First-principles data

crystal; space group; system; method; remark; result
zinc hafnium oxide Zn2HfO4; Pbam, orthorhombic; (010) slab, slab thickness = 14.4 Å; DFT-r2SCAN; -; calculated E_gap 3.35 eV
KAsSeO6; P312; -; SevenNet-0 (machine-learned potential); -; "Voigt–Reuss–Hill shear modulus 33.49 GPa; modulus of elasticity (Hill average) 85.78 GPa; elastic constant C11 194.9 GPa; elastic constant C12 83.83 GPa; elastic constant C13 18.54 GPa; elastic constant C33 66.40 GPa"
Ba2Cu2O3; C2/m; (100) surface, 12.9 Å film; SG4; -; calculated E_g (direct) 1.873 eV
InAl4P4Sb; Imm2, orthorhombic; -; DFT-r2SCAN; -; "cell parameter a 4.009 Å; b lattice parameter 4.032 Å; cell parameter along the c axis 28.46 Å; mass density 3.381 g/cc; average nearest-neighbor distance 2.431 Å; mean In–neighbor distance (4 nearest neighbors) 2.638 Å"
monoclinic lanthanum tantalate; -; (001) slab, slab thickness = 7.6 Å; DFT-HSE06; -; ionization potential 6.71 eV
Sn2Pt3S2Se8; P3m1; Br substituting for S (next to 3 Pt), 1 in 6; r2SCAN+D3(BJ); -; "cell parameter a 3.738 Å; cell parameter along the c axis 28.26 Å; average distance from the dopant site to its 3 nearest neighbors 2.680 Å; relative change in volume per atom 1.704 %"
L10 manganese aluminum; -; Mn-site Ta, 1 out of 16; DFT-r2SCAN; doubtful; total spin magnetic moment of the cell 40.92 μ_B
mercury vanadium oxide HgVO3; P-1, triclinic; ultrathin sheet, 1-layer slab; DFT (LDA); -; electron affinity 5.80 eV
TaTi5C4Si2; P-3m1, trigonal; -; HISS; -; density of states within about 0.4 eV of the Fermi energy 0.249 states/eV per atom
intermetallic Mo3Pd13; Amm2, orthorhombic; neutral vacant Mo site (next to 1 Mo and 11 Pd), in the molybdenum-rich limit, using a cell of 32 atoms; r2SCAN+rVV10+SOC; doubtful: it includes the strain energy of another functional's geometry; energy of formation 1.66 eV
CaCoF5; C2/c; Bi substituting for Ca, 1 in 4; DFT-PBEsol; not the ground state; "total spin magnetic moment of the cell 15 μ_B; maximum local spin moment 2.947 μ_B"
intermetallic LaGa2Al2; I4/mmm, tetragonal; -; SCAN; -; density of states within about 0.4 eV of the Fermi energy 0.416 states/eV per atom